Simulation summary

We ran r2SCAN+rVV10 on tricarbonyl(trimethylenemethane)ruthenium adsorbed on a full inhibitor layer of dichlorodimethylsilane (bound by SiMe2Cl2 → SiC2H6Cl* + Cl*; 1.7 per nm²), less one molecule per cell, on bare TiN(100) slab (lateral cell area: 1.78 nm²) (remark: its electronic state is in doubt) and found that its closest approach of the molecule's O to any surface Ti atom is 2.40 Å, its z(Ru, precursor) − z(top heavy atom, undisturbed layer) is 1.1 Å and its net Bader charge on the adsorbed molecule is -0.09 e.